| compound | symmetry | case | method | result |
|---|---|---|---|---|
| θ-aluminum(III) oxide | C2/m | Mn diffusing interstitially, charge state 0, unpaired electrons: 3 | HSE06 hybrid DFT | [0 1 0] migration barrier 0.02 eV |
| SiC | F-43m | Mn migration by the interstitial mechanism, 3C, charge +2, unpaired electrons: 5 | r2SCAN meta-GGA | migration barrier in all three dimensions 2.60 eV |